Computed values

tetragonal MnNi2 in No. 141 by r²SCAN with spin–orbit coupling → orbital moments (spins along c, Mn) 0.013 μB, orbital moments (spins along a, Mn) 0.013 μB
tetragonal Zr2Fe2Rh2GaAl in No. 115 by r²SCAN with spin–orbit coupling → orbital moments (spins along a, Fe) 0.049 μB, orbital moments (spins along a, Rh) 0.005 μB
orthorhombic AgCrZrSe4 in No. 74 by r²SCAN with spin–orbit coupling → orbital moments (spins along b, Cr) 0.002 μB, orbital moments (spins along a, Cr) 0.001 μB
V2CrFe in P4/mmm by r²SCAN with spin–orbit coupling → orbital moments (spins along c, Cr) -0.005 μB, orbital moments (spins along c, Fe) 0.039 μB, orbital moments (spins along a, Cr) -0.005 μB, orbital moments (spins along a, Fe) 0.040 μB
tetragonal CoRuIr6 in No. 123 by r²SCAN with spin–orbit coupling → orbital moments (spins along a, Co) 0.079 μB, orbital moments (spins along a, Ru) 0.020 μB, orbital moments (spins along c, Co) 0.062 μB, orbital moments (spins along c, Ru) 0.011 μB
tetragonal MnCoSb in No. 129 by r²SCAN with spin–orbit coupling → orbital moments (spins along c, Mn) 0.024 μB, orbital moments (spins along a, Mn) 0.021 μB, orbital moments (spins along a, Sb) 0.007 μB
tetragonal BaFeP in No. 129 by r²SCAN with spin–orbit coupling → orbital moments (spins along [1 −1 0], Fe) 0.069 μB, orbital moments (spins along c, Fe) 0.055 μB
rhombohedral LiSr3RuO6 in No. 167 by r²SCAN with spin–orbit coupling → orbital moments (spins along c, Ru) -0.009 μB, orbital moments (spins along a, Ru) -0.012 μB
rhombohedral LaMg3Ni8 in No. 160 by r²SCAN with spin–orbit coupling → orbital moments (spins along c, La) -0.002 μB, orbital moments (spins along a, La) -0.002 μB
YCo9Si4 in I4/mcm by r²SCAN with spin–orbit coupling → orbital moments (spins along a, Y) -0.006 μB
tetragonal NbMn4P2 in No. 136 by r²SCAN with spin–orbit coupling → orbital moments (spins along c, Mn) 0.023 μB, orbital moments (spins along a, Mn) 0.019 μB
cubic MnZn6 in No. 225 by r²SCAN with spin–orbit coupling → orbital moments (spins along c, Mn) 0.010 μB, orbital moments (spins along c, Zn) -0.002 μB, orbital moments (spins along a, Mn) 0.008 μB, orbital moments (spins along a, Zn) -0.001 μB
rhombohedral La2FeCo in No. 160 by r²SCAN with spin–orbit coupling → orbital moments (spins along c, Fe) 0.036 μB, orbital moments (spins along a, Fe) 0.032 μB
orthorhombic Y2Fe2Al in No. 71 by r²SCAN with spin–orbit coupling → orbital moments (spins along c, Y) -0.006 μB, orbital moments (spins along c, Fe) 0.051 μB, orbital moments (spins along c, Al) -0.004 μB, orbital moments (spins along a, Fe) 0.050 μB, orbital moments (spins along a, Al) -0.002 μB
V5Fe in Cmmm by r²SCAN with spin–orbit coupling → orbital moments (spins along a, Fe) 0.024 μB, orbital moments (spins along c, Fe) 0.022 μB
hexagonal Sc3Zr3MnTe2 in No. 189 by r²SCAN with spin–orbit coupling → orbital moments (spins along c, Zr) -0.002 μB, orbital moments (spins along a, Zr) -0.002 μB
L12 MnZn3 by r²SCAN with spin–orbit coupling → orbital moments (spins along a, Mn) 0.011 μB, orbital moments (spins along b, Mn) 0.008 μB
Ba2LuFeO6 in Fm-3m by r²SCAN with spin–orbit coupling → orbital moments (spins along [1 1 −1], Fe) -0.003 μB, orbital moments (spins along [1 −1 0], Fe) -0.003 μB
tetragonal WCo3 in No. 139 by r²SCAN with spin–orbit coupling → orbital moments (spins along c, W) 0.023 μB, orbital moments (spins along a, W) 0.009 μB
orthorhombic Mn4Co3Ru in No. 47 by r²SCAN with spin–orbit coupling → orbital moments (spins along a, Ru) 0.075 μB, orbital moments (spins along b, Ru) 0.070 μB
orthorhombic Rh2NiSb in No. 59 by r²SCAN with spin–orbit coupling → orbital moments (spins along c, Rh) 0.010 μB, orbital moments (spins along a, Rh) 0.007 μB
tetragonal W2MnRh9 in No. 123 by r²SCAN with spin–orbit coupling → orbital moments (spins along c, Mn) 0.032 μB, orbital moments (spins along a, Mn) 0.028 μB
monoclinic Na2SrMnBr8 in No. 10 by r²SCAN with spin–orbit coupling → orbital moments (spins along [0.82 0 1], Mn) 0.044 μB
hexagonal CaNi4Cu in No. 187 by r²SCAN with spin–orbit coupling → orbital moments (spins along c, Cu) 0.001 μB, orbital moments (spins along a, Cu) 0.002 μB
Fe2RhSi in P4mm by r²SCAN with spin–orbit coupling → orbital moments (spins along c, Rh) 0.011 μB, orbital moments (spins along a, Rh) 0.013 μB
orthorhombic chromium antimonate (CrSbO4) in No. 65 by r²SCAN with spin–orbit coupling → orbital moments (spins along c, Cr) -0.027 μB, orbital moments (spins along [0.91 1 0], Cr) -0.026 μB
tetragonal CsNa2TcO4 in No. 121 by r²SCAN with spin–orbit coupling → orbital moments (spins along c, Tc) -0.065 μB, orbital moments (spins along c, O) 0.003 μB, orbital moments (spins along a, Tc) -0.065 μB, orbital moments (spins along a, O) 0.004 μB
orthorhombic SrCuCrSe3 in No. 63 by r²SCAN with spin–orbit coupling → orbital moments (spins along b, Cr) 0.001 μB, orbital moments (spins along a, Cr) -0.004 μB
monoclinic V6CrFe in No. 12 by r²SCAN with spin–orbit coupling → orbital moments (spins along [0.83 0 1], Cr) -0.012 μB, orbital moments (spins along [0.83 0 1], Fe) 0.037 μB, orbital moments (spins along b, Fe) 0.038 μB
tetragonal CeCo9Si4 in No. 140 by r²SCAN with spin–orbit coupling → orbital moments (spins along c, Si) -0.003 μB, orbital moments (spins along a, Si) -0.002 μB
CrGeON in P4/nmm by r²SCAN with spin–orbit coupling → orbital moments (spins along a, Cr) -0.019 μB
tetragonal FeRu2Rh9 in No. 123 by r²SCAN with spin–orbit coupling → orbital moments (spins along a, Fe) 0.062 μB, orbital moments (spins along a, Ru) 0.013 μB, orbital moments (spins along b, Fe) 0.067 μB